| Formula | Space group | Case | Functional | Result | expt. |
|---|---|---|---|---|---|
| monoclinic AgAsP2S6 | P21 | - | HSE06 | calculated least direct gap 2.77 eV | - |
| rhombohedral SnIn2Br6 | R3 | - | HSE06 | calculated least direct gap 3.22 eV | - |
| hexagonal ZnNaSb | P63mc | - | HSE06 | calculated least direct gap 0.61 eV; density 5.09 g/cm³; energy above competing phases 12 meV/atom | - |
| monoclinic V3Li3O8 | C2 | - | r2SCAN | calculated least direct gap 0.49 eV | - |
| rhombohedral PaAgF6 | R-3m | - | r2SCAN | calculated least direct gap 3.13 eV | - |
| tetragonal V2CaNa2O6 | I4/mmm | - | r2SCAN+U | calculated least direct gap 1.38 eV | - |
| CuFeO(PO4) | C2/c | - | r2SCAN | calculated least direct gap 1.30 eV | - |
| CsICl2 | Pa-3 | - | r2SCAN+rVV10 | calculated least direct gap 2.84 eV | - |
| monoclinic HgSr4O5 | C2 | - | HSE06 | calculated least direct gap 3.31 eV | - |
| orthorhombic PtCa2O4 | Pbam | - | PBE | calculated least direct gap 1.35 eV | - |
| rhombohedral MnLi3H6 | R-3 | - | r2SCAN | calculated least direct gap 0.65 eV | - |
| alpha-Al2O3 | R-3c | - | HSE06 | calculated least direct gap 8.16 eV; density 4.00 g/cm³; energy above competing phases -342 meV/atom | band gap = 8.8 eV (α (sapphire)), density = 4 g/cm³ (corundum, ruby) |
| BaLaAlO4 | I4mm | - | HSE06 | calculated least direct gap 4.30 eV | - |
| FeAl3 | P42/mnm | - | PBE | calculated least direct gap 0.69 eV | - |
| rhombohedral Co2TlSbO6 | R-3 | ISPIN = 1 | r2SCAN+rVV10 | calculated least direct gap 2.04 eV | - |
| β-BiCsS2 | - | - | HSEsol | calculated least direct gap 2.50 eV; calculated band gap with spin-orbit coupling 2.09 eV; density 5.08 g/cm³; energy above competing phases 21 meV/atom | band gap = 1.43 eV (β, CsSbS2 type) |
| trigonal HSi2O3Cl | P3 | - | optB86b-vdW | calculated least direct gap 6.68 eV | - |
| orthorhombic Lu2RbF7 | Imma | - | HSE06 | calculated least direct gap 6.91 eV | - |
| S3O4Cl6 | C2 | - | HSE06 | calculated least direct gap 4.08 eV | - |
| perovskite LuLaO3 | - | - | HSE06 | calculated least direct gap 6.37 eV | optical gap = 5.6 eV (perovskite) |
| Lu2Hf3O9 | Cm | - | HSE06 | calculated least direct gap 5.71 eV | - |
| HgSO4 | I-4 | - | r2SCANh | calculated least direct gap 4.50 eV; density 5.63 g/cm³ | HgSO4 (orthorhombic, Pmn21): density = 6.47 g/cm³ (298 K) |
| orthorhombic MnSeO4 | Cmcm | - | HSE06 | calculated least direct gap 3.70 eV | - |
| monoclinic VP2O7 | P21 | - | PBE+U | calculated least direct gap 1.22 eV | - |